DFT results

| Crystal | Symmetry | Case | Functional | Remark | Result |
|---|---|---|---|---|---|
| Mo2 S3 Se3 Ti1 | Cm | ultrathin sheet, 2 monolayers | rVV10 | doubtful | EA 5.8 eV |
| Co1 Cs3 H6 | Fm3̄m | neutral cesium vacancy defect (VCs) (6-fold site), 30-atom host supercell, chemical potentials taken from the elemental phases | DFT-LDA | doubtful: it includes the strain energy of another functional's geometry | defect formation enthalpy ΔHf 1.6 eV |
| Mo2 Nb1 Ta3 | P4/mmm | (110) surface, 4.5-Å-thick slab | vdW-DF-cx | doubtful: it includes the strain energy of another functional's geometry | surface energy σ 3.1 J/m2 |
| As3 Bi1 Pd4 | Imm2 | (010) surface, 12.0-Å-thick slab | TM | doubtful: it includes the strain energy of another functional's geometry | surface energy σ 1.3 J/m2 |
| C3 Hf5 Sn2 | C2/m | phosphorus dopant on a carbon site (PC) (site 2 of 2), 1 of 9 replaced | HSE06 hybrid DFT | doubtful | substitutional energy 0.6 eV |
| Ni2 Si1 Y2 | C2/m | - | PET-OMat-S (machine-learned potential) | - | volume per atom 18 A^3/atom |
| Al3 Cu1 Pt4 Sr2 | P4̄m2 | - | r2SCAN+SOC | - | DOS near EF (about ±0.4 eV) 0.421 states/eV per atom |
| Sb4 Te3 | R3̄m | nickel dopant on an antimony site (NiSb) (3-fold site), 1 of 16 replaced | TM | - | computed occupied-unoccupied gap 0.000 eV |
| Al5 As1 Ga3 P7 | R3m | boron dopant on a gallium site (BGa) (site 1 of 3), 1 of 9 replaced | B1WC | - | computed widest DOS gap near the Fermi level EF 2.149 eV; computed occupied-unoccupied gap 2.149 eV |
| Ba1 I6 Sr1 Tl2 | R3 | neutral barium-on-thallium antisite defect (BaTl) (site 2 of 2), 30-atom host supercell, chemical potentials taken from the elemental phases | PBEsol+D3(BJ) | doubtful: it includes the strain energy of another functional's geometry | defect formation enthalpy ΔHf -1.5 eV |
| Mg1 O6 V2 Zn1 | Amm2 | - | LDA+U | - | magnetic moment per atom 0.2 Bohr magnetons per atom |
| Ir5 Rh4 | Immm | - | OFR2 | - | DOS near EF (about ±0.2 eV) 1.066 states/eV per atom |
| Mg2ZrRh | I4/mmm | (100) surface, 10.7 Å film | HISS | - | DOS near EF (about ±0.2 eV) 0.553 states/eV per atom |
| Ba4 S2 Sb1 | P2₁/m | neutral antimony-on-sulfur antisite defect (SbS), cell size N_atoms = 28 | r2SCAN meta-GGA | - | mean outward NN displacement Δr around the defect 0.151 Å; largest host-atom relaxation distance 0.365 Å |
| nickel aluminate | I4₁/amd | - | LDA+U | - | DOS near EF (about ±0.4 eV) 0.427 states/eV per atom; spin polarization around the Fermi energy -100 %; highest spin magnetic moment among all atomic sites 1.656 μ_B |
| YIrZn | P31m | neutral Y-on-Ir antisite (next to 3 Y and 6 Zn), 27-atom cell, from the pure elements | r2SCAN meta-GGA | - | defect formation enthalpy ΔHf 3.3 eV |